Computed values

| Formula | Space group | Case | Method | Result | experiment |
|---|---|---|---|---|---|
| zinc-blende aluminum antimonide | - | gap: HSE06, wavelength: 589, thickness: 500 | r²SCAN+rVV10 with independent particles and HSE06's gap, at long wavelengths | static refractive index in the independent-particle approximation 3.16; zero-frequency birefringence at the independent-particle level 0.000 | refractive index 3.4 (approximate) |
| rubidium potassium oxide (RbKO) | P4/nmm | gap: HSE06, wavelength: 589, thickness: 500 | r²SCAN with independent particles and HSE06's gap, at long wavelengths | static refractive index in the independent-particle approximation 1.75; zero-frequency birefringence at the independent-particle level 0.040 | - |
| MnFeAsO5 | C2/c | - | a learned potential, which relaxed it where DFT didn't | volume of the structure optimised with an ML potential alone 12.03 Å^3/atom; MLFF formation energy at the MLFF-optimized geometry -1.760 eV/atom; MLIP E_hull (MLIP-relaxed structure) 41 meV atom⁻¹ | - |
| Co-Rh-Pt compound Co2RhPt2 | I4/mmm | - | DFT (r2SCAN) | net spin moment 1.2 μB per atom | - |
| Tl2MnPdF6 | P4/mmm | - | r²SCAN+U fit to orders, Monte Carlo | Néel point from a spin-model fit to magnetic orders 508 K | - |
| Pt3Cu3Al2 | Pn-3m | - | DFT (PBE) | volume per atom 14 Å^3/atom | - |
| Ba2PdO2Cl2 | I4/mmm | - | r²SCAN+rVV10 | formation energy per atom -2.3 eV/atom | - |
| La3NiSb5 | P63/mcm | - | DFT (r2SCAN) | ρ 7.26 g cm⁻³; decomposition energy (negative if stable) 171 meV atom⁻¹; cohesive energy per atom 4.16 eV/atom; density of states at the Fermi energy 0.52 per eV per atom | - |
| BaMo(BO3)2 | P-1 | - | r²SCAN+U | net spin moment 0.0 μB per atom | - |
| rubidium bismuth fluoride (RbBiF4) | P-3m1 | - | hybrid DFT (HSE06) | calculated direct band gap 6.16 eV; ρ 5.50 g cm⁻³; decomposition energy (negative if stable) 20 meV atom⁻¹ | RbBiF4 (Fm-3m): density 6.3 g/cm³ |
| barium yttrium silver telluride (BaYAgTe3) | Cmcm | - | r²SCAN+rVV10 | bulk elastic modulus 41 GPa | - |
| zinc iron oxide (Zn2Fe2O5) | P63/mmc | - | r²SCAN+U | net magnetic moment per magnetic atom with unconstrained spin directions 0.00 Bohr magnetons | - |
| CeRhBi | Pnma | - | DFT (r2SCAN) | calculated energy band gap 0.0 eV | - |
| Cs2Rb2SeS3 | Pmm2 | - | DFT (r2SCAN) | formation energy per atom -1.1 eV/atom | - |
| CsP2N3F2 | P31m | - | DFT (r2SCAN) | formation energy per atom -1.5 eV/atom | - |
| lithium lanthanum platinum arsenide (LiLaPtAs2) | P4/nmm | - | DFT (r2SCAN) | formation energy per atom -1.1 eV/atom | - |